Simulation summary

Compound  Theory  Remark  Result
6H SiC(10-10) covered by cubic BeSe(110)  r²SCAN+rVV10  -  shortest distance across 1.74 Å
crystalline V3Nb on top of Al2O3  r²SCAN with HSE06 band edges  a learned potential made the glass; doubtful  hole barrier 4.444 eV
R32 Ni3Se2(10-11) on Pnma Sb2S3(100)  r²SCAN+rVV10  this method failed a lab check: work of separation  work of separation 0.37 J/m²
tetragonal Sr2Nb5O9(001) contact on orthorhombic PbCl2(100)  r²SCAN+rVV10 with HSE06 band edges  this method failed a lab check: a barrier's change between two metals on one substrate  hole barrier 4.03 eV